{"formula": "W3MoFe8", "sg": "P3m1", "xc": "DFT-r2SCAN", "μ_0M_s [T]": 1.57, "spin polarization at the Fermi level [%]": -7}